Computed values

## Sc4CSe3 in Cmmm, No. 65
r2SCAN results
bulk modulus: 99 GPa

## Ir2Ca3B in C2/c, No. 15
MACE-MPA-0 (machine-learned potential) results
remark: doubtful: the cell is unstable against strain in DFT
bulk modulus: 70 GPa